crystal & symmetry & functional & average ε$_{∞}$ & n$_{∞}$ (orientational average) \\
\hline
B5P2AsBi2 & C2 & DFT (r2SCAN) & 11.91 & 3.451 \\